Computed values

Mg2CdZnO4 in P4/mmm; PBE; calculated E_gap (HOMO-LUMO) 0.173 eV
Ge6Si in C2/m, neutral Ge monovacancy (site 6 of 6), 56-atom cell; LAK; calculated E_gap (HOMO-LUMO) 0.000 eV
chalcopyrite As2CdSn; LDA; calculated E_gap (HOMO-LUMO) 0.106 eV
S4SnZr in P3m1, Sb atom occupying a S lattice site (site 4 of 4), 1 in 16; HSE06 (remark: doubtful: the step to a band edge, which was taken from another method's bands, may not hold here); calculated E_gap (HOMO-LUMO) 0.000 eV
Ga4SSe2Te in P3m1, Br atom occupying a S lattice site, 1 in 4; HSE03; calculated E_gap (HOMO-LUMO) 0.000 eV
Ge4Se2SnTe3 in Cm; PBEsol; calculated E_gap (HOMO-LUMO) 0.098 eV
Ga3Ru in P4_2/mnm, neutral Ga monovacancy (3-fold site), 32-atom cell; AM05; calculated E_gap (HOMO-LUMO) 0.000 eV
GaAlBi2 in P-4m2, neutral Al vacancy, 32-atom cell; LDA; calculated E_gap (HOMO-LUMO) 0.000 eV
Si5Sn in P3m1; LDA; calculated E_gap (HOMO-LUMO) 0.090 eV
4H-SnS2 in P63mc, As substituting for S (site 2 of 2), 1 in 16; HSEsol; calculated E_gap (HOMO-LUMO) 0.000 eV; maximum local spin moment 0.273 Bohr magnetons
ZnSnSe2 in Pm, Sb substituting for Sn, 1 in 8; HSE03; calculated E_gap (HOMO-LUMO) 0.144 eV; total spin magnetic moment of the cell 1 Bohr magnetons; maximum local spin moment 0.268 Bohr magnetons
Ag2AlGaSe4 in I-4, Ge atom occupying a Ga lattice site, 1 in 4; LDA; calculated E_gap (HOMO-LUMO) 0.000 eV
CdZnSSe in P3m1, neutral Cd-on-S antisite, 36-atom cell; HSEsol; calculated E_gap (HOMO-LUMO) 0.000 eV; total spin magnetic moment of the cell 2 Bohr magnetons; maximum local spin moment 0.193 Bohr magnetons
Li2NbO6Ta in R3, Pd atom occupying a Li lattice site (site 2 of 2), 1 in 8; HSEsol; calculated E_gap (HOMO-LUMO) 2.057 eV; total spin magnetic moment of the cell 1 Bohr magnetons; maximum local spin moment 0.815 Bohr magnetons
Ag2InGaTe4 in I-4, Sn substituting for Ga, 1 in 5; PBE; calculated E_gap (HOMO-LUMO) 0.000 eV
ordered GaP0.4As0.6 in Cm, neutral As monovacancy (site 2 of 3), 30-atom cell; LDA; calculated E_gap (HOMO-LUMO) 0.000 eV
Al2BAs3 in P3m1, neutral Al vacancy (site 2 of 2), 24-atom cell; PBE (remark: doubtful: the moment doesn't fit the electron count, so bands are partly filled on this k-mesh); calculated E_gap (HOMO-LUMO) 0.000 eV
rhombohedral graphite (C) in R-3m, B substituting for C, 6.25% B; PW91; calculated E_gap (HOMO-LUMO) 0.000 eV
Cd3MgO6Zn2 in P3m1, neutral O monovacancy (site 4 of 6), 36-atom cell; r2SCAN; calculated E_gap (HOMO-LUMO) 0.183 eV
Co2MgS4 in Fd-3m, neutral Co monovacancy, 28-atom cell; PBEsol; calculated E_gap (HOMO-LUMO) 0.000 eV
Ge in P-3m1, under +1.5% of biaxial strain in the (0001) plane; HSE06 (remark: doubtful: the step to a band edge, which was taken from another method's bands, may not hold here); calculated E_gap (HOMO-LUMO) 0.000 eV
anatase-type O2Sn, As atom occupying an O lattice site, 1 in 20; HSEsol; calculated E_gap (HOMO-LUMO) 1.085 eV; total spin magnetic moment of the cell 1 Bohr magnetons; maximum local spin moment 0.431 Bohr magnetons
ordered Sn0.25Si0.75 in P-4m2, neutral antisite Si on the Sn sublattice, 32-atom cell; PBEsol; calculated E_gap (HOMO-LUMO) 0.176 eV; calculated widest band gap in the vicinity of the Fermi level 0.271 eV
S in P3221, I substituting for S, 1 in 27; PBE0; calculated E_gap (HOMO-LUMO) 1.990 eV; total spin magnetic moment of the cell 1 Bohr magnetons; maximum local spin moment 0.168 Bohr magnetons
Cd5SSe4 in R3m, Al substituting for Cd (site 1 of 5), 20% Al; PBE; calculated E_gap (HOMO-LUMO) 0.000 eV
chalcopyrite CuInSe2 in I-42d, under +1.5% of biaxial strain in the (001) plane; rVV10; calculated E_gap (HOMO-LUMO) 0.031 eV
β-Si2W, Mn atom occupying a W lattice site, 1 in 9; r2SCAN (remark: doubtful: the moment doesn't fit the electron count, so bands are partly filled on this k-mesh); calculated E_gap (HOMO-LUMO) 0.000 eV
BaCClNS in P2_1/m, As atom occupying a C lattice site, 25% As; HSE06@PBE; calculated E_gap (HOMO-LUMO) 1.690 eV; total spin magnetic moment of the cell 1 Bohr magnetons; maximum local spin moment 0.196 Bohr magnetons
RbAu in Pm-3m, Pt substituting for Au, 25% Pt; HSE06 (remark: doubtful: the moment doesn't fit the electron count, so bands are partly filled on this k-mesh); calculated E_gap (HOMO-LUMO) 0.000 eV; total spin magnetic moment of the cell 0.556 Bohr magnetons; maximum local spin moment 0.338 Bohr magnetons
β-InSe, Pb atom occupying an In lattice site, 6.25% Pb; LDA (remark: doubtful: the moment doesn't fit the electron count, so bands are partly filled on this k-mesh); calculated E_gap (HOMO-LUMO) 0.000 eV
GaInPSb in R3m; r2SCAN; calculated E_gap (HOMO-LUMO) 0.000 eV
Ge4SeS3 in Cm, C substituting for Ge (site 1 of 3), 1 in 16; PBE; calculated E_gap (HOMO-LUMO) 0.000 eV